BaLu$_{2}$Ag$_{3}$ (P4/mmm, tetragonal) by vdW-DF2 → density of states within about 0.2 eV of the Fermi energy 0.718 states/eV per atom
LaPtCu4 (P-6m2) by DFT (PBEsol) → density of states within about 0.2 eV of the Fermi energy 0.466 states/eV per atom, isotropic shear modulus μ (Hill approximation) 43.22 GPa, Hill Young's modulus E$_{H}$ 116.9 GPa, elastic stiffness c11 188.3 GPa, elastic stiffness c12 103.2 GPa, elastic stiffness c13 96.54 GPa
MoAl2 (Pmmn), on the lattice of TiAl2 by optPBE-vdW → density of states within about 0.2 eV of the Fermi energy 0.619 states/eV per atom
Sc2MoAl5 (I4mm) by r²SCAN+rVV10 → density of states within about 0.2 eV of the Fermi energy 0.431 states/eV per atom
W$_{2}$RhC (P6$_{3}$/mmc, hexagonal) by OFR2 → density of states within about 0.2 eV of the Fermi energy 0.601 states/eV per atom
MoNi$_{6}$Zn (P4/mmm, tetragonal) by DFT (LDA) (remark: doubtful: the average over energy may be far from the value at the Fermi level itself, and can even change the other way) → density of states within about 0.2 eV of the Fermi energy 0.423 states/eV per atom
GaB$_{4}$N$_{4}$P (R3m, rhombohedral) by DFT (PBEsol) → density of states within about 0.2 eV of the Fermi energy 0.052 states/eV per atom
MnRh2Al3 (P4/mmm), +1.5% biaxial strain in the (001) plane, other dimensions held by DFT (LDA) → density of states within about 0.2 eV of the Fermi energy 0.482 states/eV per atom, near-E$_{F}$ spin polarization -65.88 %, maximum site-projected spin moment 1.482 μ_B, energy relative to the unstrained structure 8.124 meV atom⁻¹, average in-plane stress (tensile positive) 6.795 GPa
HfAlC2 (P4/mmm), +2.4% uniaxial strain along [001] by DFT (r2SCAN) → density of states within about 0.2 eV of the Fermi energy 0.590 states/eV per atom, mean Fermi speed 4.461 10⁵ m/s, energy relative to the unstrained structure 5.325 meV atom⁻¹, σ (uniaxial, tension positive) 6.542 GPa
Y$_{3}$AgAl$_{3}$Ge$_{2}$ (P$\bar{6}$2m, hexagonal) by r²SCAN+SOC → density of states within about 0.2 eV of the Fermi energy 0.414 states/eV per atom
platinum digermanide (Pnnm, orthorhombic) by r²SCAN+SOC → density of states within about 0.2 eV of the Fermi energy 0.359 states/eV per atom
Ba$_{5}$Ga (P4/mmm, tetragonal) by DFT (PBEsol) → density of states within about 0.2 eV of the Fermi energy 1.464 states/eV per atom, isotropic shear modulus μ (Hill approximation) 7.22 GPa, Hill Young's modulus E$_{H}$ 17.75 GPa, elastic stiffness c11 29.46 GPa, elastic stiffness c12 3.05 GPa, elastic stiffness c13 5.65 GPa